Simulation summary

1. hexagonal Sc3RhAl3Sn2 (P-62m): r2SCAN ρλ figure of merit along the worst transport axis 29.3 ×10⁻¹⁶ Ω m²